DFT results

According to r2SCAN+U+rVV10 shifted to the HSE06 gap, Rb3AgMn2Br8 [P-3m1] has a direct-transition absorption onset at α = 1 × 10⁴ cm⁻¹ of 4.28 eV, a theoretical absorption onset relative to the band gap of 0.60 eV, a direct-transition absorption onset at α = 10 × 10⁴ cm⁻¹ of 5.04 eV, a direct optical absorption coefficient α at λ = 589 nm of 0.00 per μm and an ideal PCE at 0.5 μm absorber thickness (direct transitions only) of 0.0 %.